{"compound": "La12Ni6Pb", "space_group": "Im-3", "system": "(211) surface, no spin", "method": "DFT-r2SCAN", "surface energy γ [J/m^2]": 0.86}
{"compound": "GaCuTeS (110) surface", "space_group": "Cc", "method": "r²SCAN+rVV10", "surface energy γ [J/m^2]": 0.59}
{"compound": "CrP2O7", "space_group": "P21", "system": "(011) surface", "method": "DFT-r2SCAN", "remark": "may be polar", "surface energy γ [J/m^2]": 0.72}
{"compound": "α-GeTe (11-20) surface", "space_group": "R3m", "method": "r²SCAN+rVV10", "surface energy γ [J/m^2]": 0.47}
{"compound": "In8AgMg2 (100) surface", "space_group": "P4/mmm", "method": "DFT-r2SCAN", "surface energy γ [J/m^2]": 0.52}
{"compound": "InCuCe (10-11) surface", "space_group": "P-62m", "method": "DFT-r2SCAN", "surface energy γ [J/m^2]": 1.13}
{"compound": "In3Au5Rb2 (021) surface", "space_group": "Ibam", "method": "DFT-r2SCAN", "surface energy γ [J/m^2]": 0.44}
{"compound": "Bi3O5 (111) surface", "space_group": "C2/m", "method": "r²SCAN+rVV10", "remark": "perhaps lowered by a distortion", "surface energy γ [J/m^2]": 0.56}
{"compound": "SrLa2Se4", "space_group": "I-42d", "system": "(321) surface", "method": "DFT-r2SCAN", "surface energy γ [J/m^2]": 0.64}
{"compound": "Ti2S3 (010) surface", "space_group": "C2/m", "method": "DFT-r2SCAN", "surface energy γ [J/m^2]": 0.58}
{"compound": "Fe6Ge5", "space_group": "C2/m", "system": "(111) surface", "method": "DFT-r2SCAN", "surface energy γ [J/m^2]": 1.12}
{"compound": "Co4Fe5 (310) surface", "space_group": "I4/mmm", "method": "DFT-r2SCAN", "surface energy γ [J/m^2]": 2.89}
{"compound": "Cd3Hg2SeS4 (031) surface", "space_group": "Imm2", "method": "DFT-r2SCAN", "surface energy γ [J/m^2]": 0.41}
{"compound": "Rb6Au2Se", "space_group": "Immm", "system": "(121) surface", "method": "r²SCAN+rVV10", "surface energy γ [J/m^2]": 0.24}
{"compound": "CaBa2O3 (010) surface", "space_group": "Fddd", "method": "DFT-r2SCAN", "surface energy γ [J/m^2]": 0.43}
{"compound": "Hf2Rh", "space_group": "Fd-3m", "system": "(210) surface", "method": "DFT-r2SCAN", "surface energy γ [J/m^2]": 2.12}